First-principles data

Within our DFT code (LDA, rigid bands), Br|Si3|CH3 at −1.2% strain with 9×10¹² electrons per cm² is found to have a Stark-induced change in the band gap of 23 meV, a gate voltage Vg of 0.508 V and a CET of 1.49 nm.
H|Si2Ge2|Cl at +1% strain with 12.5×10¹² holes per cm² was studied in VASP (PBE, rigid bands), where its Stark-induced change in the band gap equals -144 meV.